Simulation summary

[PBEsol] strontium calcium gallium nitride Sr2CaGaN3 in P4/mmm, no. 123, +5.4% shear strain between [110] and [001]: energy difference ΔE with respect to the unstrained lattice = 5.370 meV atom⁻¹, shearing stress = 1.791 GPa